Simulation summary

When a C atom (bonded to 3 H and C; one of 4 alike) of intact adsorbed SiH3(NiPr2) on clean MgO(100) (surface concentration Γ = 0.71 nm⁻²) is calculated with PBEsol ΔSCF on r2SCAN+rVV10 geometries (remark: its lab check passed, but had no case like this), the C 1s core-level binding energy (CLBE, from the surface's pre-adsorption vacuum level, aligned to one measured peak) is 289.20 eV. When $\mathrm{Cu_{Ti}}$ in rutile TiO$_{2}$ (P4$_{2}$/mnm) (charge +2, spin 5/2, about C1 symmetry, nucleus: Cu with 6 O at 1.95 to 1.97 Å, part of the defect and with the most spin) is calculated with DD-PBE0 on HSE06 geometries (remark: a lower, rearranged state exists), the atomic spin population (Voronoi partitioning) is 1.036 electrons. We ran HSE06 on r2SCAN geometries on a Ga atom (bonded to 4 O; 2.53 Å from the defect) at an O vacancy (charge +2; the missing O was bonded to 1 In, 1 Ga and 1 Zn; nearest metals In at 2.2 Å, Ga at 2.5 Å, Zn at 2.7 Å, Zn at 3.0 Å and Ga at 3.8 Å) in a-InGaZnO (In:Ga:Zn = 1:3:2) (remark: such values missed their lab check; a learned potential made the glass; includes a lasting rearrangement of the glass; the sign means little, as η is near 1) and found that its ⁷¹Ga quadrupolar coupling constant C_Q is 19.9 MHz. When an N dangling bond (backed by three Ga) near the interface of HfO2 on GaN(0001) (1.2 Å into the GaN from interface 2, the N face, (000-1), of GaN against HfO2) is calculated with HSE06 (remark: one site in one model; this method missed its lab check), the A$_{iso}$(14N) of the atom with the highest spin population, q = 0 is 31.7 MHz. We ran r2SCAN with a full core hole on an O atom (neighbours Ga at 1.94 Å (which has 4 O), Zn at 2.06 Å (5 O), In at 2.07 Å (6 O), In at 2.23 Å (5 O)) in a-InGaZnO (In:Ga:Zn = 2:1:1) (melt-quench model no. 4, without defects, 1 eV smearing, energy calibration from the experimental ZnO peak position) (remark: such values missed their lab check; a learned potential made the glass) and found that its X-ray absorption onset E$_{onset}$ at the O K edge (0.25 Mb criterion) is 531.94 eV, its intensity-weighted mean energy of the O K-edge absorption (528–548 eV) is 538.80 eV, its energy position of peak 1 of 4 in the O K-edge X-ray absorption near-edge structure is 533.8 eV, its O K-edge absorption peak energy (2nd of 4 peaks) is 537.5 eV, its E$_{peak}$ (O K-edge absorption, peak 3 of 4) is 539.7 eV and its location of the 4th of 4 maxima in the O K-edge absorption cross-section is 546.7 eV. We ran BEEF-vdW on rev-vdW-DF2 geometries on an ordered monolayer of the phosphonic acid C6H2F5O3P (R-PO(OH)2 → RPO3H* + H*, R = pentafluorophenyl, H* on a surface anion) on clean Cu$_{2}$O(111) surface (2.15 molecules per square nanometre, with 2 in the computational cell) (remark: this kind of calculation missed its lab check; such changes were mostly too negative; a non-stoichiometric surface may be more stable; a proton has passed between the heads, so the equation gives their average form; includes a rearrangement of the surface) and found that its work function change upon coating (vacuum level shift, no band bending) is 0.63 eV. When full-Heusler ScNi$_{2}$In is calculated with r²SCAN (remark: not checked against measurements), the In p contribution to the projected density of states at the Fermi level is 18 %. We ran r²SCAN on a Ga atom (bonded to 4 O; 3.52 Å from the defect) at an O vacancy holding one H (charge +1; as H on metal; the missing O was bonded to 3 In and 1 Ga; nearest metals Ga at 1.9 Å, In at 2.5 Å, In at 2.5 Å, In at 2.6 Å and Ga at 3.3 Å) in low-density a-InGaZnO$_{4}$ (ρ = 5.53 g/cm³) (remark: such values missed their lab check; a learned potential made the glass) and found that its ⁷¹Ga quadrupolar coupling constant C_Q is -18.1 MHz and its EFG asymmetry parameter η is 0.52.